Simulation summary

According to r2SCAN+rVV10, the reaction H2O(g) → OH* + H* (dissociative adsorption) at the two atoms of one dimer (bare Si and bare Si) on 2×1-reconstructed 3C-SiC(001) surface, otherwise fully H-terminated (slab model with a 1.52 nm² lateral cell) has a O-Si distance at the transition state (a bond that the reaction forms) of 1.80 Å, a H-Si distance at the transition state (a bond that the reaction forms) of 2.02 Å, a O-H distance at the transition state (a bond that the reaction breaks) of 1.18 Å and a lower bound on the transition state's imaginary frequency of 1064 cm-1.